DFT results

- intact Si-O bond near the SiO₂/Si interface on the (001) face, 0.7 Å into the amorphous SiO2 from interface 1, total charge 0, reaction: among the atoms of Si-O + HF, a step that breaks F-H and forms Si-F and O-H: r2SCAN (remark: one path at one site in one model; not checked against measurements) EFS relative to neutral site + HF(g) 0.50 eV